CdSbO2Cl in C2/m, #12 | HSE06 | calculated smallest direct gap: 3.278 eV
Rb2InBiI6 in R3 | MACE-MPA-0 (machine-learned potential) | volume: 50.8 Å³/atom